tetragonal Ga2 Zn1 (P4/mmm) was studied in PET-OMat-S (machine-learned potential), where its energy of formation equals 0.0 eV per atom.

Within PET-MAD-S 1.6 (machine-learned potential), tetragonal Ge2 S3 Sn1 (I4/mmm) is found to have an energy of formation of -0.2 eV per atom.

monoclinic Mg4 S2 Se1 Te1 (Cm) was studied in PW91 (remark: doubtful: it includes the strain energy of another functional's geometry), where its energy of formation equals -1.3 eV per atom.

monoclinic Te4 W1 Zr1 (Pc) was studied in PET-MAD-S 1.6 (machine-learned potential), where its energy of formation equals -0.3 eV per atom.

Within MACE-MPA-0 (machine-learned potential), rhombohedral ordered LiCl0.5I0.5 (R-3m) is found to have an energy of formation of -1.6 eV per atom.

tetragonal Pt1 Se3 Te1 Zn3 (P4/mmm) was studied in PW91 (remark: doubtful: it includes the strain energy of another functional's geometry), where its energy of formation equals -0.3 eV per atom.

Within SevenNet-l3i5 (machine-learned potential), tetragonal As1 Na3 Se4 (P-421c) is found to have an energy of formation of -0.7 eV per atom.

Within PW91, cubic Ga1 Mn1 Ni1 Sn1 (F-43m) (remark: doubtful: it includes the strain energy of another functional's geometry) is found to have an energy of formation of 0.2 eV per atom.

MgZnHf2O6 (R3) was studied in PBE, where its energy of formation equals -2.9 eV per atom.

Within r²SCAN+rVV10, a sheet of MoWS2Te2 (remark: doubtful: it includes the strain energy of another functional's geometry) is found to have an energy of formation of -0.5 eV per atom.

tetragonal Au2 Eu2 In1 (P4/mbm) was studied in PBE+U, where its energy of formation equals -0.7 eV per atom.

Sr2ZrPbO6 (C2/m) was studied in SevenNet-0 (machine-learned potential), where its energy of formation equals -2.5 eV per atom.

Within PBEsol, trigonal Al1 Ga2 In1 O6 (P-3m1) is found to have an energy of formation of -2.1 eV per atom.

Within PBEsol, tetragonal Ge1 N4 Si2 (I-42d) (remark: doubtful: it includes the strain energy of another functional's geometry) is found to have an energy of formation of -0.8 eV per atom.

TiMoN2 (P-3m1) was studied in PET-OMAD-S (machine-learned potential), where its energy of formation equals -1.2 eV per atom.

Within LDA, rhombohedral C3 Ge1 Sn4 (R3m) (remark: doubtful: it includes the strain energy of another functional's geometry) is found to have an energy of formation of 0.8 eV per atom.

ZnCdC2O6 (R-3) was studied in MS2 (remark: doubtful: it includes the strain energy of another functional's geometry), where its energy of formation equals -1.4 eV per atom.

orthorhombic Nb1 O5 Ta1 (Pmn21) was studied in PW91 (remark: doubtful: it includes the strain energy of another functional's geometry), where its energy of formation equals -2.8 eV per atom.

Au2CuIn3 (P-3m1) was studied in PBEsol (remark: doubtful: it includes the strain energy of another functional's geometry), where its energy of formation equals -0.1 eV per atom.

trigonal Ge2 Se3 Sn1 (P-3m1) was studied in PBE, where its energy of formation equals -0.3 eV per atom.

orthorhombic Co5 Rh2 Ru2 Ta3 (Pmm2) was studied in PBE, where its energy of formation equals -0.3 eV per atom.

tetragonal Al1 N1 Ta1 (P4/nmm) was studied in PET-OMat-S (machine-learned potential), where its energy of formation equals -0.6 eV per atom.

Within r2SCAN, rhombohedral Mg1 O2 Pt1 (R-3m) (remark: doubtful: it includes the strain energy of another functional's geometry) is found to have an energy of formation of -1.1 eV per atom.

tetragonal Al2 Hf1 O6 Sr1 (P4/mmm) was studied in LDA, where its energy of formation equals -3.5 eV per atom.

Within PET-OMAD-S (machine-learned potential), rhombohedral B1 C1 Hf2 (R-3m) is found to have an energy of formation of -0.7 eV per atom.

cubic Ge4 Si3 Ti1 (P-43m) was studied in revTPSS, where its energy of formation equals 0.3 eV per atom.

monoclinic O6 Pt1 Sr2 Te1 (C2/m) was studied in PBE (remark: doubtful: it includes the strain energy of another functional's geometry), where its energy of formation equals -1.7 eV per atom.

Within PET-OMat-S (machine-learned potential), trigonal Pb1 S2 Zn1 (P3m1) is found to have an energy of formation of -0.5 eV per atom.

Within PBE, orthorhombic C1 Nb1 Si1 Sn1 (Pmm2) (remark: doubtful: it includes the strain energy of another functional's geometry) is found to have an energy of formation of 0.5 eV per atom.

Within RPBE, orthorhombic Cr1 Mo1 N2 (Pmm2) is found to have an energy of formation of -0.4 eV per atom.

rhombohedral ordered Si2.5Ge0.5C2 (R3m) was studied in vdW-DF-C09 (remark: doubtful: it includes the strain energy of another functional's geometry), where its energy of formation equals 0.0 eV per atom.

rorisite (CaFCl) was studied in r²SCAN+D3(BJ) (remark: doubtful: it includes the strain energy of another functional's geometry), where its energy of formation equals -3.6 eV per atom.